DFT results

formula & symmetry & case & functional & remark & E_f [eV/atom] \\
\hline
Nb3Mo3C4 & P4mm, tetragonal & - & PBEsol & - & -0.34 \\
Sn3S2Se4 & P-3m1 & P-3m1 order with 17% unlike pairs & r²SCAN+D3(BJ) & - & -0.48 \\
ordered TaW0.5Mo0.5P2 & P3m1, trigonal & - & rSCAN & doubtful: it includes the strain energy of another functional's geometry & -0.79 \\
NbSiC2 & P-3m1, trigonal & - & r2SCAN & doubtful: it includes the strain energy of another functional's geometry & 0.07 \\
La2Ba2CuO6 & I4/mmm, tetragonal & - & r2SCAN & doubtful: it includes the strain energy of another functional's geometry & -2.79 \\
PdAuSn8 & C222, orthorhombic & - & rev-vdW-DF2 & doubtful: it includes the strain energy of another functional's geometry & -0.20 \\
Ag2AlGaS4 & I-4 & - & PBEsol+D3(BJ) & - & -0.69 \\
Nb4GeC3 & P-43m, cubic & - & r2SCAN & - & 0.03 \\